DFT results

compound; space group; theory; result
AgPbSeF; P4/nmm; r²SCAN+rVV10; magnetization M 0.0 μ_B/atom
Sn3O4; P21/c, no. 14; r²SCAN+rVV10; E_f -1.6 eV atom⁻¹